- Li2Zn2O3 (C2/m): r²SCAN calculated band gap 2.18 eV
- NaCoC2O6 (R-3): r²SCAN total magnetic moment per atom 0.00 μ_B/atom
- Pd4PtZnSe (P4/mmm): r²SCAN width of the hyperbolic energy window 0.00 eV, chroma C* 5, L* 83, CIELAB a* 3, b* color value (+ yellow, − blue) 3, plasma energy (minimum over polarisation directions) 2.41 eV
- K<sub>2</sub>Lu<sub>3</sub>Zn<sub>6</sub>Ge<sub>4</sub> (No. 156): r²SCAN V/N 22.3 A^3/atom